With DFT (PBEsol), we obtain for CsRb2TaTe4 in I-42m a computed band gap of 1.30 eV.